Calculated properties

compound & space group & case & theory & remark & result \\
\hline
monoclinic ZrO2 & P21/c & Hf on Zr's site next to Nb on Zr's site, charge -1, spin 1, about C1 symmetry, nucleus: Nb with 7 O at 2.11 to 2.28 Å, part of the defect and with the most spin & r²SCAN on HSE06 geometries & transition-metal guests' couplings missed their lab check; much of the isotropic part may be the PAW potential's error; the PAW potential put a test molecule's isotropic part far off; the orbital term is left out, and may be large; in a test radical the isotropic part was over 25% off the all-electron value & A_iso(⁹³Nb) -241 MHz \\
monoclinic HfO2 & P21/c & (Si(Hf)–Nb(Hf)) defect complex, charge -1, spin 1, about C1 symmetry, nucleus: Nb with 7 O at 2.10 to 2.31 Å, part of the defect and with the most spin & PBEsol on HSE06 geometries & transition-metal guests' couplings missed their lab check; much of the isotropic part may be the PAW potential's error; the PAW potential put a test molecule's isotropic part far off; the orbital term is left out, and may be large & A_iso(⁹³Nb) -121 MHz \\
tetragonal rutile SnO2 & - & (Nb(Sn)–Ga(Sn)) defect complex, charge +1, spin 1/2, about Cs symmetry, nucleus: Nb with 6 O at 1.86 to 2.09 Å, part of the defect, 4.81 Å from the atom with the most spin & HSE & transition-metal guests' couplings missed their lab check & A_iso(⁹³Nb) 0.04 MHz; axial part (A∥ − A_iso)/2 of the niobium-93 hyperfine tensor 0.16 MHz \\